Calculated properties

crystal & system & method & remark & s-projected atomic spin population (PAW sphere) [electrons] & on-site p spin magnetisation within the PAW radius [electrons] & spin-up minus spin-down d occupation in the atom's PAW sphere [electrons] \\
\hline
amorphous InGaZnO4 & Zn atom (neighbours O at 1.96, 2.00, 2.01 and 2.07 Å; nearest metal In at 2.95 Å; 2.26 Å from the defect) at an O vacancy holding one H (charge 0; as H on metal; the missing O was bonded to 2 In, 1 Ga and 1 Zn; nearest metals Ga at 2.1 Å, In at 2.2 Å, Zn at 2.3 Å, In at 2.3 Å and Zn at 3.3 Å) & r²SCAN & a learned potential made the glass; the structure isn't a minimum in HSE06; it may ionize in a larger cell; this form is never the stable one in HSE06 & 0.005 & 0.007 & 0.011 \\
amorphous Ga2O3 & Ga atom (neighbours O at 1.94, 1.96, 1.97, 2.02 and 2.24 Å; H at 1.65 Å; nearest metal Ga at 2.94 Å; 1.65 Å from the defect) at an O vacancy holding one H (charge 0; as H on metal; the missing O was bonded to 3 Ga; nearest metals Ga at 1.7 Å, Ga at 1.8 Å, Ga at 1.9 Å, Ga at 3.3 Å and Ga at 3.3 Å) & LAK on r2SCAN geometries & a learned potential made the glass; this form is never the stable one in HSE06 & 0.028 & 0.026 & 0.006 \\
amorphous In-Ga-Zn-O (In:Ga:Zn = 5:1:6) & Zn atom (neighbours O at 1.95, 1.98 and 2.08 Å; nearest metal Zn at 2.77 Å; 1.77 Å from the defect) with the most spin in its sphere at an O vacancy (charge +1; the missing O was bonded to 1 In, 1 Ga and 2 Zn; nearest metals Zn at 1.8 Å, Zn at 1.8 Å, In at 2.6 Å, Ga at 2.9 Å and Zn at 3.5 Å) & r²SCAN & a learned potential made the glass; it may ionize in a larger cell; this form is never the stable one in HSE06 & 0.056 & 0.048 & 0.006 \\
a-GaZnO (Ga:Zn = 1:1) & Zn atom (neighbours O at 1.95, 1.95 and 2.05 Å; nearest metal Ga at 2.64 Å; 4.6 Å from the defect) at an O vacancy holding one H (charge 0; as H on metal; the missing O was bonded to 2 Ga and 2 Zn; nearest metals Zn at 1.9 Å, Zn at 2.0 Å, Ga at 2.4 Å, Ga at 2.4 Å and Zn at 3.1 Å) & HSE06 on r2SCAN geometries & a learned potential made the glass; this form is never the stable one in HSE06 & 0.046 & 0.045 & 0.010 \\
amorphous In-Ga-Zn-O (In:Ga:Zn = 1:1:2) & Zn atom (neighbours O at 2.02, 2.06, 2.11 and 2.16 Å; H at 1.76 Å; nearest metal In at 2.98 Å; 1.76 Å from the defect) at an O vacancy holding two H (charge +1; as two H on metals; the missing O was bonded to 1 In and 3 Zn; nearest metals Zn at 1.8 Å, Zn at 2.1 Å, In at 2.1 Å, Zn at 2.6 Å and Zn at 3.5 Å) & r²SCAN & a learned potential made the glass; this form is never the stable one in HSE06 & 0.002 & 0.009 & 0.035 \\
a-GaZnO (Ga:Zn = 1:5) & Zn atom (neighbours O at 1.87, 1.94 and 2.02 Å; nearest metal Zn at 2.65 Å; 2.05 Å from the defect) at an O vacancy (charge +1; the missing O was bonded to 1 Ga and 3 Zn; nearest metals Zn at 1.4 Å, Zn at 2.1 Å, Zn at 2.2 Å, Ga at 2.3 Å and Zn at 3.4 Å) & LAK on r2SCAN geometries & a learned potential made the glass; this form is never the stable one in HSE06 & 0.041 & 0.055 & 0.010 \\
amorphous In-Ga-Zn-O (In:Ga:Zn = 1:3:2) & Ga atom (neighbours O at 1.81, 1.87, 1.88 and 1.88 Å; nearest metal Zn at 2.89 Å; 3.08 Å from the defect) at interstitial H (charge 0; as H on metal; nearest metals Zn at 1.9 Å, In at 2.2 Å, Ga at 2.2 Å, Ga at 3.1 Å and Ga at 3.3 Å) & LAK on r2SCAN geometries & a learned potential made the glass; the structure isn't a minimum in HSE06; this form is never the stable one in HSE06 & -0.002 & -0.003 & 0.003 \\